{"compound": "rhombohedral Al1 P1 S1 Zn1", "space_group": "R3m", "method": "HSEsol", "calculated band gap [eV]": 2.86}
{"compound": "orthorhombic Mg2 Se4 Si1", "space_group": "Pnma", "method": "HSE06", "calculated band gap [eV]": 3.07}